Computed values

When one Cl atom captured by the C monovacancy in Ta<sub>2</sub>C (tantalum carbide) in P-3m1 (Cl coordinated by 6 Ta) is calculated with DFT (r2SCAN), the smallest ħω of the three localized Cl modes in a rigid host lattice is 46 meV, the intermediate ħω of the three localized Cl modes in a rigid host lattice is 49 meV and the ħω_max of the three Cl modes (fixed host) is 49 meV.
When migration of the Cl interstitial in WN (tungsten nitride) in Pm-3m (Cl on the N site with that atom kicked out in the ground state, at the highest saddle point for 3D diffusion, where Cl has 3 N and 2 W neighbors) is calculated with DFT (r2SCAN), the smallest ħω of the three localized Cl modes in a rigid host lattice is 33 meV, the intermediate ħω of the three localized Cl modes in a rigid host lattice is 36 meV and the ħω_max of the three Cl modes (fixed host) is 44 meV.